La5YAg4 [P4/mmm] by r2SCAN -> magnetization M 0.00 Bohr magnetons per atom
RhTaO4 [No. 109] by r2SCAN -> bulk modulus B_0 249 GPa